First-principles data

ordered Hf₀.₅Zr₀.₅O₂ in #115, (001) in-plane biaxial strain of +3.6%; DFT (PBE) (remark: without LO-TO splitting); highest phonon wavenumber at q = 0 (without LO–TO splitting): 603 cm-1
gamma′-Ni₂Fe₂N; MACE-MPA-0 (machine-learned potential) (remark: without LO-TO splitting); highest phonon wavenumber at q = 0 (without LO–TO splitting): 495 cm-1
HfSi₃O₈ in #21; DFT (PBEsol) (remark: without LO-TO splitting); highest phonon wavenumber at q = 0 (without LO–TO splitting): 932 cm-1
Sn₂AgCo in #164; DFT (PBE) (remark: without LO-TO splitting); highest phonon wavenumber at q = 0 (without LO–TO splitting): 201 cm-1